Computed values

compound, space group, case, method, remark, result
Ge, Fd-3m, "Ni on Ge's site at the Lomer edge dislocation, Burgers vector 1/2⟨110⟩, line along ⟨110⟩, glide plane (001), core structure: 5/7 ring, one defect per 16.1 Å of line", r²SCAN, the crystal between the cell's cores is strongly sheared, "shortest interatomic distance to Ni at the core in charge state -1 2.25 Å; q_Löwdin(Ni) at the dislocation core, defect charge q = -1 0.59 e; Hirshfeld μ(Ni), core site, charge state -1 0.42 μB; separation between the most favourable binding site and the centre of the dislocation core in charge state -1 9.0 Å; ΔV/V (Voronoi) of its most favorable site in the clean core (q = -1) 2.0 %"
silicon nitride wet-etch step in which H2O cleaves the Si-N bond of the model cluster SiF3-N(SiH3)2 in aqueous solution, -, "no added explicit water, 1 mol L⁻¹ etchant, associative reaction path", ωB97M-V/SMD//B3LYP-D4, this method missed its lab check, "relative free energy of the product complex (PC) at 25 °C, with the sum of the isolated reactants set to zero -9.2 kJ/mol"
surface reaction CH3OH_ads → CH2OH_ads + H_ads on Ir(111) with 7.8 × 10¹⁴ cm⁻² of preadsorbed Cl, -, 1.03 nm² surface supercell, harmonic transition-state theory on RPBE//rev-vdW-DF2, "the barrier may be too high, as the path starts above the reactants' lowest state; the layer rearranges into a higher form than its reference, and a lower one may exist; the search may have missed a lower arrangement of the layer", "log10 γ (reaction probability per gas-phase collision with the surface, no blocking by the layer, 300 °C) -16.6"
β-Si3N4(0001) with NH2 and NH coverages of 6.0 and 6.0 nm⁻², -, "band of the antisymmetric Hf-N stretch of NH2 bonded to Hf (mixed with the motion of the slab's own bonds; the higher in wavenumber of 2 such; one mode per cell) at the reacting site after the step N-H* + N-Hf(NH2)3* → (N)2Hf(NH2)2* + NH3 (earlier: HfCl4 binds at N-H and loses Cl as HCl, then NH3 replaces the grafted group's Cl with NH2, releasing HCl (three times)), 1.5 nm² supercell", GGA-PBEsol, "such values missed their lab check in r2SCAN+rVV10; the product may have lower forms; less sure, as it couples to atoms that were held", vibrational frequency in the harmonic approximation 543 cm⁻¹
α-cristobalite SiO2(101) with 4.9 single silanols per nm², -, "band of the antisymmetric Si-C stretch of CH3 bonded to Si (mixed with the motion of the slab's own bonds; rock of CH3 bonded to Si; 2 modes per cell) at the reacting site before the step O-SiMe3* + ZrCl4 → O-ZrCl3* + SiMe3Cl (earlier: SiMe3(NMe2) binds at O-H and loses NMe2 as HNMe2), 1.6 nm² cell", rev-vdW-DF2, -, average length of the stretching bonds 1.870 Å
fluorine-passivated β-Ga2O3(010) with 11.6 fluorine atoms per nm², -, "ligand transfer F* + CCl4 → Cl* + CFCl3, which hands Cl to a top Ga atom (originally bonded to 3 F and 2 O), surface unit cell of 1.37 nm²", rev-vdW-DF2//r²SCAN+rVV10, "not checked against measurements; the ligand ends on another atom; the surface is metastable, as it has a lower form", energy change from the most tightly bound state found to the separated products 0.45 eV
intermetallic Ni2Al3, "P-3m1, trigonal", "Pd solute, rich limits from the elemental reference phases or the onset of spontaneous vacancy formation, neglecting secondary compound phases", PBEsol on r²SCAN geometries, the same calculation in r2SCAN missed its lab check; this route is in doubt, "equilibrium activation energy for diffusion by the Ni vacancy mechanism, relative to its most stable site (Ni-rich limit) 4.52 eV; equilibrium activation energy for diffusion by the Al vacancy mechanism, relative to its most stable site (Ni-rich limit) 3.01 eV; equilibrium activation energy for diffusion by the Ni vacancy mechanism, relative to its most stable site (Al-rich limit) 2.97 eV; equilibrium activation energy for diffusion by the Al vacancy mechanism, relative to its most stable site (Al-rich limit) 6.63 eV"
a-InGaZnO4 model prepared by cooling at 270 K/ps, -, "O atom (bonded to 2 In and 2 Ga; 2.66 Å from the defect) at an O vacancy with one H 4.6 Å away (charge +1; as H on metal; the missing O was bonded to 1 In and 3 Zn; the metals nearest to the vacant site are Zn at 1.9 Å, Zn at 2.3 Å, In at 2.6 Å, Zn at 2.9 Å and Ga at 3.2 Å)", r²SCAN, "not checked against measurements; a learned potential made the glass; includes a lasting rearrangement of the glass; without the cell's charged background, about 0.2 eV higher per unit of positive charge; with the core hole its sign may differ", "O 1s binding energy shift without final-state effects, relative to the O average in the defect-free film 0.29 eV; initial-state ΔBE(O 1s) vs. the same atom without the defect -0.15 eV"
"V_As near the In0.5Al0.5As/In0.5Ga0.5As(001) interface, with the In0.5Al0.5As pseudomorphic", -, "6.6 Å into the In0.5Ga0.5As from interface 1, at a site bonded to 2 Ga + 2 In, Fermi level at the VBM of In0.5Ga0.5As, against grey As", HISS, one site in one model; not converged with the cell's size; not checked against measurements, defect formation energy E_f for q = -1 4.24 eV
hafnium zirconium oxide HfZrO4, "Pc, monoclinic", "F_O-W_Hf pair, polar orthorhombic phase, Hf and Zr in alternate (001) planes, charge +1, spin 1, on the O site with 2 Hf and 1 Zr at a mean 2.11 Å, about C1 symmetry, nucleus: Hf with 7 O at 2.05 to 2.26 Å, 3.48 Å from the atom with the most spin", HSE, -, atomic spin population (Voronoi partitioning) 0.004 electrons; d-orbital spin population in the atom's PAW sphere 0.003 electrons
amorphous gallium zinc oxide with an atomic Ga:Zn ratio of 2:1, -, "13 O atoms (those within 4 Å of the defect) at an O vacancy (charge +2; the missing O was bonded to 2 Ga and 1 Zn; nearest metals Zn at 2.6 Å, Zn at 3.0 Å, Ga at 3.1 Å, Ga at 3.2 Å and Ga at 3.6 Å)", r²SCAN, "not checked against measurements; a learned potential made the glass; without the cell's charged background, about 0.2 eV higher per unit of positive charge", average initial-state O 1s core-level binding energy shift relative to the same atoms in the defect-free structure 0.21 eV
amorphous oxide with a metal composition of In:Ga:Zn = 1:1:2, -, "O atom (bonded to 2 In and 2 Zn; 2.90 Å from the defect) at an O vacancy with one H 3.4 Å away (charge -1; as H on metal; the missing O was bonded to 1 Ga and 3 Zn; the metals nearest to the vacant site are Zn at 1.5 Å, Ga at 1.6 Å, Zn at 2.8 Å, Zn at 3.3 Å and Zn at 3.4 Å)", LAK on r²SCAN geometries, "such values missed their lab check; a learned potential made the glass; metals trap two of the electrons, and in HSE06 such forms are almost never as stable as charge +1", ¹⁷O quadrupolar coupling constant C_Q 1.86 MHz
Si0.5Ge0.5(100)-(2×1):H (one H per dimer atom), -, "etch step Cl2(g) → Cl (on a further Si) + Cl (on the site's neighbour Si), with the surface's Si-Si parted, and Si-H formed (the first reaction of Cl2 near the Si-Si back bond of (*GeH)(*Si)2SiH), near the site: one Si that starts bonded to Si at 2.35, Ge at 2.38, Ge at 2.40 and Ge at 2.41 Å, 1.22 nm² cell", r²SCAN+rVV10, this method missed its lab check on barriers; another bond may react more easily; one random arrangement of the alloy; the path was followed in a higher electronic state, activation energy from the adsorbed state 0.19 eV; ΔE‡ measured from the separated reactants -0.11 eV; reverse activation energy from an intermediate 1.73 eV; overall activation barrier ΔE‡ (largest uphill difference between any state and a subsequent one) 0.19 eV
Ge4SSe3, "P-1, triclinic", "point defect W_Ge, ordered alloy, Wyckoff 2i, coordinated by 1 S and 2 Se at an average distance of 2.53 Å, most favourable growth limit, chemical potentials relative to the elemental phases of -1.54 eV (W) and 0 eV (Ge)", r²SCAN+rVV10 with HSE06 band edges, not checked against measurements, energy of formation for net charge +4 with the electron chemical potential at the VBM 3.89 eV; energy of formation for net charge +3 with the electron chemical potential at the VBM 3.31 eV; energy of formation for net charge +2 with the electron chemical potential at the VBM 3.12 eV; energy of formation for net charge +1 with the electron chemical potential at the VBM 2.93 eV; energy of formation for net charge 0 with the electron chemical potential at the VBM 3.54 eV; energy of formation for net charge -1 with the electron chemical potential at the VBM 4.37 eV
vacuum-separated HfO2 (101) slab containing 6 cation planes and constructed from the tetragonal structure (space group P42/nmc), -, "indexed on a 3.6 × 3.6 × 5.2 Å cell, with 2 H2O taken up on each face, doped with 2 Y for Hf and 1 O vacancy per 45 Å² cell, dopants in the outermost cation layer at the face with the lower vacuum level before doping", r²SCAN on r²SCAN+rVV10 geometries, not checked against measurements; includes the doped film's leaving its phase, solution energy with chemical potentials set by bixbyite-type Y2O3 and m-HfO2 -0.796 eV per Y
alpha-Al2O3, -, "point defect Cr_Al, q = -1, S = 4/2, without phonon–carrier scattering, orientational average", PBEsol (partly with r²SCAN force constants) + T-matrix and Boltzmann transport, the same calculation in r2SCAN missed its lab check on dopants that give free carriers; the defect's scattering is probably a little low; leaves out scattering by the defect's spin or reorientation; sensitive to a small gap between the defect's levels, critical defect density n_c for a 10% loss of lattice thermal conductivity (LTC) at room temperature 3.8e+19 cm^-3; critical defect density n_c for a 50% loss of lattice thermal conductivity (LTC) at room temperature 6.4e+20 cm^-3
gaseous Mo(CO)(N2), -, name: carbonyl(dinitrogen)molybdenum, G0W0@ωB97X-D3(BJ)//ωB97X-D3(BJ), not checked against measurements; a ground state's spin is unsure, "BE of occupied level 13 (levels counted from the highest, degeneracies grouped) 33.6 eV; BE of occupied level 14 (levels counted from the highest, degeneracies grouped) 34.9 eV"
V_O near the HfO2/InP(001) interface (In-terminated InP), -, "2.1 Å into the amorphous HfO2 from interface 1, the upper cation-terminated (001) face of InP against HfO2, at a site bonded to 3 Hf", HSE, one site in one model; one charge is only metastable; includes a wider rearrangement of the stack; not converged with the cell's size; a lower structure may be missing; this method missed its lab check; includes rebonding, "vertical trap level above E_V of InP, charge state +1 → +2 0.84 eV; reorganization energy in the final charge state, q = +1 → +2 3.32 eV; configuration-coordinate difference ΔQ between the +2 and +1 charge states 27.3 amu^½ Å"
fluorinated (111) facet of bixbyite In2O3 carrying 3.4 F per square nanometre, -, "reaction In* + 3 F* + 2 N2H4(g) → In vacancy + InF3(N2H4)2(g) at a top In atom (originally bonded to 3 O and 3 F), surface unit cell of 1.78 nm²", HSE06-D3(BJ)//r²SCAN+rVV10, not checked against measurements, energy change of the overall reaction per etched atom 3.43 eV
paratellurite (O2Te), -, "point defect Pd_Te, μ_i = μ_i(pure element) for every species", r²SCAN with HSE06 band edges, not checked against measurements, defect formation energy at mid-gap 2.46 eV; preferred defect charge q with the electron chemical potential at mid-gap -2 e
SiH3OCH3* → CH3O* + SiH3* on the Si-terminated ZrSi2(021) surface (c < a < b), -, -, rev-vdW-DF2, this method missed its lab check, activation energy from the adsorbed reactant 0.22 eV; transition-state energy relative to the gas-phase reactant -0.68 eV
"Cl/D0_23-ZrAl3(110) (Al-terminated), with Cl as atoms", -, 1.47 nm² surface supercell, RPBE//rev-vdW-DF2, "not checked against measurements; the surface itself rearranges; at best metastable in rev-vdW-DF2; may be far too high, as forms that rebuild the surface were set aside", "E_form per adsorbate (mean, 11.6 nm⁻², Cl2(g) reference) -1.59 eV"
the aqueous cleavage of the W-O bond of WO2(OH)-OWO2OH (a cluster model of WO3) by F⁻, -, "no further explicit waters, etchant at 1 mol/L, a path on which the metal first binds the new group", ωB97M-V/SMD//B3LYP-D4, "this method missed its lab check; the metal has fewer neighbors than in many solids, so may react far more easily than its film; the metal may hold too few waters; with so few waters the barrier may be far off; ωB97M-V's barriers on metals are below measured ones; forms with a further bridge, which can be much lower, were left out", "gas-phase ΔE_el part of the activation Gibbs energy at 25 °C 35.5 kJ/mol; implicit solvation term in ΔG‡ (25 °C) 11.9 kJ/mol; zero-point energy contribution to the Gibbs free energy of activation at 25 °C -16.8 kJ/mol; thermal enthalpy correction to ΔG‡ (excluding ZPE) at 25 °C -0.1 kJ/mol; ΔG‡ − ΔH‡ at 25 °C (entropic term, −TΔS‡) 0.5 kJ/mol"
amorphous oxide with a metal composition of In:Ga:Zn = 1:4:1, -, "O atom (of a hydroxyl; neighbours Zn at 1.91 Å (which has 4 O), In at 2.18 Å (6 O); H at 0.973 Å; 0.97 Å from the defect) at interstitial H (charge +1; as a hydroxyl; nearest metals Zn at 2.4 Å, Ga at 2.6 Å, In at 2.7 Å, Ga at 2.9 Å and Ga at 3.3 Å), 1 eV broadening, energies calibrated against the measured ZnO peak", r²SCAN with half a core hole, such values missed their lab check; a learned potential made the glass, oxygen K-edge photoabsorption onset (defined by σ reaching 0.25 Mb) 533.94 eV; center of mass of the O K-edge XAS spectrum between 528 and 548 eV 539.96 eV; O K-edge XAS peak position (1st of 3 peaks) 535.6 eV; position of the 2nd of 3 oxygen K-edge absorption peaks 539.0 eV; O K-edge XANES peak position (peak 3 of 3) 545.6 eV